Crystal, Space group, Case, Functional, Remark, Result
monoclinic ordered Sn0.25Ge0.75O2, #12, -, SevenNet-0 (machine-learned potential), -, volume per atom 10.4 Å³/atom
tetragonal Hf2ZrTiO8, #82, -, DFT-PBE, -, volume per atom 11.1 Å³/atom
beta-ZrI2, -, "2D sheet, number of layers: 2", rev-vdW-DF2, doubtful: the result may have an error that comes from the set-up or the analysis, VBM depth below vacuum 4.23 eV
monoclinic HfSSe, #12, "2D sheet, 1 layer thick", DFT-PBE, -, theoretical E_gap 0.68 eV
hexagonal ordered In0.5Ga0.5S, #187, -, PBE+D3(BJ), -, K0 31 GPa
monoclinic ordered GeS0.5Se0.5, #8, "(010) slab, film thickness 9.6 Å", RPBE, doubtful: it includes the strain energy of another functional's geometry, surface energy γ 0.08 J/m2
TiSnO4, Cmmm, -, DFT-PBEsol, -, length of lattice vector a 6.631 angstrom; cell length b 6.650 angstrom; lattice parameter c 3.070 angstrom
Co2Cu, I4/mmm, "(110) surface, 9.0 Å film", PET-OMat-S (machine-learned potential), -, surface energy γ 2.19 J/m2